Ta2Ru5As [Pbam], (100) surface, 5.4 Å film / r2SCAN meta-GGA / theoretical energy band gap: 0.00 eV
Pt4Ni3Ga [I4/mmm], (100) surface, 7.7 Å film / HSE06 hybrid DFT / theoretical energy band gap: 0.00 eV
Pd2S3 [Pmmn], sheet, 2 layers / r2SCAN meta-GGA / theoretical energy band gap: 0.46 eV
NaLiBe2As2 [P-3m1], (11-20) surface, 5.7 Å film / TASK / theoretical energy band gap: 2.27 eV
BaZnTiSe4 (barium zinc titanium selenide) [P4/nbm] / HSE06 hybrid DFT / theoretical energy band gap: 2.69 eV
Ti2Pd, (101) film, about 12 Å thick / HSE06 hybrid DFT / theoretical energy band gap: 0.00 eV
Rh-Sn compound RhSn4 [Ccce] / r²SCAN+SOC / theoretical energy band gap: 0.00 eV
Sc-Ni compound ScNi, (110) slab, roughly 9 Å in thickness, outermost Ni sites occupied by Pt / HSE06 hybrid DFT / theoretical energy band gap: 0.00 eV
CoTeBr [C2/m], sheet, 5 layers / N12-SX / theoretical energy band gap: 1.45 eV
SnTe2 [Pa-3], (110) surface, 7.9 Å film / DFT (PBEsol) (remark: doubtful: the gap is so narrow that the bands may be crossed or inverted) / theoretical energy band gap: 0.03 eV
Ta-Mo-Pd compound Ta2MoPd [P4/mmm], (110) surface, 11.4 Å thick layer / r2SCAN meta-GGA / theoretical energy band gap: 0.00 eV
Au2Cu8Ge (gold copper germanide) [C2/m], (110) surface, 9.6 Å thick layer / HISS / theoretical energy band gap: 0.00 eV
La6Al7 [R-3m], (10-11) surface, 5.0 Å film / HSE06 hybrid DFT / theoretical energy band gap: 0.00 eV
Zr2N (zirconium nitride) [P-3m1], (10-10) surface, 5.6 Å thick layer / DFT-LDA / theoretical energy band gap: 0.00 eV
Zr-Ti-Nb compound ZrTi3Nb3, (001) slab, thickness: approx. 15 Å, indexing: ordered cell, substitution: Hf for outermost Zr / HSE12s / theoretical energy band gap: 0.00 eV
PtGaS (platinum gallium sulfide) [P2_1], (100) surface, 11.0 Å thick layer / HISS / theoretical energy band gap: 0.67 eV
As1 Fe4 P3 Se4 [P1] / HSE06 hybrid DFT / theoretical energy band gap: 1.20 eV
MgAuSb (magnesium gold antimonide), (110) slab, thickness: approx. 11 Å, indexing: ordered cell, substitution: Zn for outermost Mg / HSE06 hybrid DFT / theoretical energy band gap: 0.00 eV
Mg3 S2 Te1 [Cm] / HSE06 hybrid DFT / theoretical energy band gap: 3.02 eV
Au-Al compound Au2Al [Cmc2_1], (010) surface, 8.9 Å thick layer / r2SCAN meta-GGA / theoretical energy band gap: 0.00 eV [measured: bulk Au2Al (phase not stated): band gap = 0 eV (metallic, no gap)]
Ir-Rh compound Ir4Rh [I4/m], (110) surface, 8.5 Å thick layer / r2SCAN meta-GGA / theoretical energy band gap: 0.00 eV
TiMoReS6 (titanium molybdenum rhenium sulfide) [Cm], isolated sheet, 1L / HSEsol / theoretical energy band gap: 0.00 eV
Ti6Pb2O (titanium lead oxide) [P-3m1], (10-10) surface, 15.4 Å thick layer / HSE06 hybrid DFT / theoretical energy band gap: 0.00 eV
Ni-Cu-Al compound NiCuAl2 [Fm-3m], (110) surface, 8.2 Å thick layer / HISS / theoretical energy band gap: 0.00 eV